Simulation summary

gas-phase reaction Ni(hfac)2 + H2O → Ni(OH)(hfac) + Hhfac, hfac: hexafluoroacetylacetonato by PBE0-D3(BJ) (remark: not checked against measurements; a ground state's spin is unsure) → ΔH_rxn at 298 K 120.1 kJ/mol, reaction entropy at 298 K and 1 bar 60 J/(mol K)
aqueous conversion of [Co(C7H6N2)(H2O)5]²⁺ (octahedral, quartet, ligand bound by 1 ring N, protonated at ring N) to [Co(C7H6N2)(H2O)4]²⁺ (trigonal bipyramidal, quartet, ligand bound by 1 ring N, protonated at ring N), balanced by liquid water; ligand, in any protonation state: benzimidazole by LC-ωPBE-D3(BJ)/SMD//B3LYP-D4 with no outer waters (remark: not checked against measurements) → standard Gibbs free energy change at 25 °C 11.9 kJ/mol
Cl occupying the oxygen site in amorphous 1:1:2 In-Ga-Zn oxide, at an O site originally bonded to Zn at 1.94 Å, Zn at 2.00 Å, In at 2.12 Å, Ga at 2.14 Å by r²SCAN (remark: a learned potential made the glass; not checked against measurements; one site in one model) → energy change on filling the oxygen vacancy from ½Cl2 (charge 0 before and +1 after, Fermi level at the conduction band edge, negative if favourable) -1.84 eV, energy change on filling the oxygen vacancy from ½Cl2 (charge +2 before and +1 after, Fermi level at the conduction band edge, negative if favourable) -2.50 eV
N1 Ti1 (Fm-3m), in compression along [100], other stresses relaxed by r²SCAN → lateral strain ε_lat parallel to [010] at 12% axial shortening 2.8 %
Sm-substituted polar orthorhombic ZrO2 with Sm on 18.8% of cation sites and 4.69% of the O sites vacant to compensate it, stress-free, one quasi-random Zr26Sm6O61 cell by PBEsol (remark: the polar phase is strongly distorted; linear only in small fields) → mean static k value at fixed strain 31.0, clamped static relative permittivity along a (long axis) 24.1, static dielectric constant along b at fixed strain 29.4, static dielectric constant along the polar c axis at fixed strain 39.5
single N-for-O substitution in an amorphous InGaZnO4 model obtained by cooling at 3 K ps⁻¹, at an O site originally bonded to Ga at 1.87 Å, Zn at 2.06 Å, In at 2.12 Å by r²SCAN (remark: a learned potential made the glass; not checked against measurements, and a related check on crystals missed; the RPA puts such levels lower in energy; one site in one model) → (+/−) CTL below the CBM 0.87 eV
hydroxylated (001) face of monoclinic-phase HfO2 bearing 7.6 bridging OH groups per square nanometer, Hf atom (in C6H17HfN2O; bonded to 2 N and O, and to 3 O of the surface) of the adsorbed product of the step O-Hf(NEtMe)3* + H2O → O-Hf(NEtMe)2(OH)* + HNEtMe (earlier: Hf(NEtMe)4 binds at O-H and loses NEtMe as HNEtMe), coverage 0.95 per nm² by r2SCAN+rVV10 (remark: the product may have lower forms) → d_Hf-N 2.07 Å, d_Hf-O 2.09 Å, shortest adsorbate–surface Hf–O distance 2.17 Å, longest Hf–O bond length to the surface 2.21 Å, height above the topmost non-hydrogen atom of the adsorbate-free surface 1.1 Å
gas-phase reaction BMe2(NHEt) → BHMe2 + HN=CHMe by PBE0-D3(BJ) → modulus of the imaginary harmonic frequency of the transition structure 213 1/cm, breaking C-H bond length in the transition state 2.011 Å, breaking B-N bond length in the transition state 1.733 Å, B-H distance of the forming bond at the TS 1.252 Å
gas-phase reaction ZnH(OMe) → Zn(OMe) + H by CCSD(T)//PBE0-D3(BJ) → DH_298 (bond dissociation enthalpy) 346.5 kJ/mol
the gas-phase dissociative electron attachment e⁻ + Mo(MeCp)(CO)2 → Mo(CO)2 + MeCp⁻ by B2GP-PLYP-D3(BJ)//ωB97X-D3(BJ) (remark: not checked against measurements; a ground state's spin is unsure) → E_th (thermochemical, 0 K) 2.96 eV
polar orthorhombic (Pca21) Hf0.5Zr0.5O2 with Sc on 6.25% of the cation sites and compensating vacancies on 1.56% of the O sites, (001) film at 0% biaxial strain, one quasi-random Hf15Zr15Sc2O63 cell, uniform polarization reversal with oxygen crossing the cation planes, through Pbcm by LDA (remark: the same calculation in r2SCAN+rVV10 missed its lab check; real films switch at far lower fields) → intrinsic coercive field from max. dE/dP along the path, forward switching 18.2 MV/cm, homogeneous-switching coercive field from the path's steepest slope, backward 17.7 MV/cm
β-Si3N4(0001) surface with 6.0 NH2 and 6.0 NH groups per nm², etch step (*N)2(*NH)Si(NH2) + H2O(g) → (*N)2Si(NH2)(OH)···*NH2 (H2O adding across the Si-N back bond (to *NH)), 1.50 nm² cell by r2SCAN+rVV10 (remark: not checked against measurements) → ΔE_ads before reaction (negative if bound) -0.45 eV, reaction energy referenced to the separated reactants 0.90 eV